compound & case & functional & remark & +2/+1 trap level above the valence band edge of 4H-SiC [eV] & +1/0 trap level above the valence band edge of 4H-SiC [eV] & 0/-1 trap level above the valence band edge of 4H-SiC [eV] \\
\hline
carbon interstitial (C_i) in the vicinity of the SiO2–4H-SiC(1-100) interface & 0.6 Å into amorphous SiO2 from interface 2, bonded to 1 C + 1 O at charge +2 and to 1 C + 2 Si at charge -2 & r2SCAN & one site in one model; the same calculation in HSE06 missed its lab check & 0.01 & 1.23 & 2.46 \\